DFT results

| compound | space group | system | method | remark | result |
|---|---|---|---|---|---|
| C14H8Cu2N6O | C2/c | O vacancy | r2SCAN+rVV10 with HSE06 band edges | further charges may be stable | unpaired electrons (charge -1) 1 |
| Ti4Al2CN | P-3m1 | (10-11) surface, ending in Al over Ti and N | DFT (r2SCAN) | - | work function 4.04 eV |
| stannite copper zinc silicon sulfide | - | Zn vacancy | r2SCAN with HSE06 band edges | further charges may be stable | unpaired electrons (charge 0) 2; unpaired electrons (charge -2) 0.00 |
| NiSnF<sub>6</sub>(01-12) surface | R-3, no. 148 | terminated by a half-occupied layer of F over 2 F and NiSn, from the bulk band edges | r2SCAN+U | - | ionization potential 9.92 eV |